With r²SCAN, we obtain for MnTe$_4$V$_2$ [C2/m] an elastic constant (C46) of 1.2 GPa.

Calculations on FeNi3B2 [Fmm2] with r²SCAN yield an elastic constant (C11) of 372 GPa, an elastic constant (C12) of 188 GPa, an elastic constant (C13) of 196 GPa, an elastic constant (C22) of 388 GPa, an elastic constant (C23) of 159 GPa and an elastic constant (C33) of 479 GPa.

With r²SCAN, we obtain for Ca$_2$N$_4$TaZr [P2/m] an elastic constant (C46) of 10.9 GPa.

Calculations on Bi$_4$Mg$_5$Sr [P$\bar{3}$m1] with r2SCAN+rVV10 yield an elastic constant (C11) of 70.3 GPa, an elastic constant (C12) of 32.4 GPa, an elastic constant (C13) of 20.8 GPa, an elastic constant (C33) of 73.0 GPa, an elastic constant (C44) of 18.3 GPa and an elastic constant (C14) of -3.1 GPa.